formula & functional & decadic logarithm of the forward rate coefficient in s⁻¹ at 200 °C & decadic logarithm of the forward rate coefficient in s⁻¹ at 300 °C & decadic logarithm of the forward rate coefficient in s⁻¹ at 400 °C & log10 of the reverse reaction rate per site in s⁻¹ at unit coverages and 300 °C \\
\hline
HCO_ad → CO_ad + H_ad on RhSi(011) (MnP-type, Si-terminated, axes b < a < c) & harmonic transition-state theory on RPBE//rev-vdW-DF2 & 7.7 & 8.8 & 9.5 & 4.2 \\